DFT results

r2SCAN+rVV10 predicts that tetragonal Ta3Se2 in I4/mmm has a magnetic moment per atom of 0.0 μB per atom.
the Boltzmann equation for a metal (on r2SCAN's electron-phonon coupling, with PBEsol's spin-orbit correction) gives RbZn2Sb2 in I4/mmm (spin-orbit: if heavy) an intrinsic (phonon-limited) resistivity ρe-ph at T = 300 K (r²SCAN plus SOC correction, if any) of 34.32 μΩ-cm, a lowest principal resistivity ρ_min at 300 K (phonon scattering only) of 22.93 μΩ-cm, a ρ_max/ρ_min over crystal directions of 209.90, a conduction-electron mean free path at 300 K calculated with r2SCAN plus any correction for spin-orbit interaction of 8.3 nm, a Drude relaxation time at 300 K (r2SCAN, with any spin-orbit correction) of 9.4 fs and a r2SCAN resistivity of a square wire of width 8 nm at 300 K, including any spin-orbit correction of 31.3 μΩ-cm.
r2SCAN+rVV10 gives monoclinic Si2(CN2)N2 in C2 a calculated density of 2.32 g/cc and a cohesion energy of 6.03 eV per atom.
Meep, on r2SCAN with the gap of HSE06 predicts that β-manganese(II) selenide has an ER of the wire-grid polarizer (WGP) at 193 nm of 30.0 dB and a 193 nm transmittance as a wire-grid polarizer of 31 %.
HSE06 hybrid DFT predicts that triclinic Ba2SiSb4 in P-1 has a calculated band gap of 0.0 eV.
r2SCAN+rVV10 gives trigonal Ti2NbTe6 in P-31m a calculated density of 6.43 g/cc, an energy above the convex hull of competing phases of 24 meV per atom, a cohesion energy of 4.20 eV per atom and a N(EF) of 0.59 per eV per atom.
r2SCAN meta-GGA gives rhombohedral Be4B6O12S in R3c a κL along the highest-κ direction at 300 K (r2SCAN, BTE) of 5.22 W/(m·K).
SCAN predicts that cubic NaRuO2 in Fd-3m has a formation energy from the elements of -1.4 eV per atom.
r2SCAN meta-GGA gives a (112)-oriented orthorhombic HoScPd surface in Pnma a surface energy σ of 1.3 J m⁻².
Meep, on r2SCAN with the gap of HSE06 predicts that tetragonal Mg2Cd2Te3I2 in I-4m2 (gap: HSE06, wavelength: 193, period: 100, width: 30, height: 150) has an ER of the wire-grid polarizer (WGP) at 193 nm of 28.9 dB and a 193 nm transmittance as a wire-grid polarizer of 27 %.
r2SCAN+rVV10 gives tetragonal Nb5TlPb2Te2 in P4/mmm a shear modulus of 18 GPa and a Young's modulus (Y) of 48 GPa.
r2SCAN meta-GGA gives hexagonal Mg2ZrAlB8 in P6/mmm a magnetic moment per atom of 0.0 μB per atom.
r2SCAN+rVV10 gives LaO(O2) in C2/m a formation energy from the elements of -2.3 eV per atom.
r2SCAN meta-GGA gives a (211)-oriented cubic La6Ni6P16S surface in I-43m (without spin polarization) a surface energy σ of 1.2 J m⁻².
r2SCAN meta-GGA predicts that monoclinic Lu6SeS4 in C2/m has a principal plasma energy ratio ħω_p,mid/ħω_p,max of 0.92, a solar absorption efficiency of a flat surface of 41 %, a visible light transmittance of a film 10 nm thick of 41 %, a −ε′/ε″ (633 nm) of 0.57, a power reflection coefficient at 633 nm of 61 % and a ΔR between polarizations at 633 nm of 12 points.
r2SCAN meta-GGA predicts that the (031) surface of Y3Ni3InSb2 in Imm2 (no spin) has a surface energy σ of 1.3 J m⁻².
Meep, on r2SCAN with the gap of HSE06 predicts that orthorhombic Ca5Al2Sb6 in Pbam has an ER of the wire-grid polarizer (WGP) at 365 nm of 57.4 dB and a 365 nm transmittance as a wire-grid polarizer of 58 %.
r2SCAN meta-GGA gives a (0001)-oriented Ti2V2AlC3 MAX phase surface a surface energy σ of 2.4 J m⁻².
r2SCAN meta-GGA predicts that cubic Rb2RuAs2 in Fd-3m has a formation energy from the elements of -0.1 eV per atom.
r2SCAN meta-GGA gives orthorhombic Ti5Sn2H8 in Cmmm a calculated density of 5.31 g/cc, an energy above the convex hull of competing phases of 47 meV per atom, a cohesion energy of 3.67 eV per atom and a N(EF) of 0.37 per eV per atom.
r2SCAN meta-GGA gives tetragonal BaAlGe3 in I4mm (spin-orbit: if heavy) a r2SCAN logarithmically averaged phonon energy ħω_log, with the spin-orbit coupling correction if any of 11.8 meV, a London magnetic penetration depth of the defect-free crystal (r2SCAN plus any SOC correction) of 44 nm, a clean-limit coherence length (r2SCAN, with any SOC correction) of 504 nm, a spread of the SC gap Δ(k) over the FS (r2SCAN, incl. any SOC correction) of 38 %, a r2SCAN λ⟨ω²⟩ with spin-orbit correction where applied of 131 meV² and a clean-limit depairing current density of 10 MA/cm².
r2SCAN meta-GGA gives a (021)-oriented orthorhombic ErMn4Fe2Sn6 surface in Cmm2 a surface energy σ of 1.0 J m⁻².
rev-vdW-DF2 gives PtSe in R-3m a cell volume per atom of 20 Å^3/atom.
r2SCAN meta-GGA predicts that orthorhombic YB2C2 in Pbam has a r2SCAN electron-phonon resistivity at 300 K in the lowest-resistivity direction, including any SOC correction of 13.71 μΩ-cm.